trigonal SrLaAg<sub>2</sub>Ga<sub>2</sub> (P-3m1, trigonal) (uniaxially strained by +2.4% along [11-20]) was studied in DFT-PBEsol, where its density of states within about 0.2 eV of the Fermi level equals 0.803 states/eV per atom and its uniaxial stress, positive in tension equals 1.615 GPa. LaAg2InO4 (P-3m1) was studied in DFT-HSE06, where its calculated smallest direct gap equals 2.648 eV. tetragonal W<sub>2</sub>IrNiCu<sub>2</sub>Al<sub>2</sub> (P-4m2, tetragonal) (in the unit cell of Ti<sub>2</sub>IrNiCu<sub>2</sub>Al<sub>2</sub>) was studied in r²SCAN+rVV10, where its density of states within about 0.2 eV of the Fermi level equals 0.758 states/eV per atom. zinc-blende ZnSe (F-43m) (+3% uniaxial strain along [001]) was studied in DFT-HSE06, where its calculated smallest direct gap equals 2.327 eV. When unstrained ZnSe (F-43m) is measured, the band gap is 2.7 eV (bulk).